First-principles data

[DFT (PBEsol)] Zr₄CoAg (P4/mcc), niobium substituting for zirconium, 1 in 16: substitution energy E_sub = 0.48 eV
[DFT (PBEsol)] Ti₃IrRh₂ (P4/mmm), niobium substituting for titanium (next to 8 Rh and 4 Ti), 1 in 12: substitution energy E_sub = 0.77 eV
[HSE06 hybrid DFT] Ga6AlP3As4 (Cm), Cd substituting for Ga (site 3 of 6), 1 in 18 (remark: doubtful: it includes the strain energy of another functional's geometry): substitution energy E_sub = 1.64 eV
[rMS-RPBEl] OsGa₂ (Fddd), cadmium substituting for gallium, 1 in 24 (remark: doubtful: it includes the strain energy of another functional's geometry): substitution energy E_sub = 2.09 eV